Calculated properties

PBEsol run on Ta₄GaC₂ (Cmcm, no. 63) finished: magnetic moment per atom = 0.0 μ_B/atom
r2SCAN run on NbCoAs (Pnma, no. 62), hydrogen in an interstitial position finished: H–host binding energy for a single guest atom = -0.68 eV, change in cell volume induced by one extra hydrogen atom = 2.6 Å^3, change in the cell's net magnetic moment due to a single hydrogen interstitial = -0.03 μ_B
r2SCAN run on Ca₃Ir₄Si₄ (I-43m, no. 217) finished: bulk modulus = 145 GPa
r2SCAN run on WMo₃ (Fm-3m, no. 225), (221) surface finished: electron work function = 4.1 eV
r2SCAN run on ScNiSi₃ (Cmmm, no. 65) finished: rigidity modulus = 88 GPa, tensile modulus = 217 GPa
r2SCAN run on Ta₂Fe₇ (Fmmm, no. 69), (001) surface finished: surface energy = 2.3 J m-2
r2SCAN run on Cs₃Rb(O₂)₄ (I-42m, no. 121) finished: bulk modulus = 16 GPa
r2SCAN run on Hf₅Ge₂Si₂ (Cmce, no. 64), (100) surface (remark: on (100), with the saddle 0.79 eV below the gas) finished: DFT-r2SCAN reaction barrier for H₂O dissociation starting from the free molecule and clean surface = 0.00 eV